RbSmO2 [#166], for T = 300 K | r2SCAN meta-GGA | median velocity of phonons carrying heat along the best-conducting direction 2.0 km/s | median phonon lifetime (heat-carrying modes, κ_max direction) 7.2 ps
AgCu(SeO4)2 [#2], for T = 300 K | r2SCAN meta-GGA | median phonon group velocity (heat-carrying modes, minimum-κ direction) 1.2 km/s | median relaxation time of heat-carrying phonons along the lowest-κ direction 5.1 ps
gamma-MnO(OH), for T = 300 K | r2SCAN+U | median phonon group velocity (heat-carrying modes, minimum-κ direction) 2.7 km/s | median relaxation time of heat-carrying phonons along the lowest-κ direction 14 ps
CsTbCdSe3 [#63], for T = 300 K | r2SCAN+rVV10 | median velocity of phonons carrying heat along the best-conducting direction 1.2 km/s | median phonon lifetime (heat-carrying modes, κ_max direction) 9.3 ps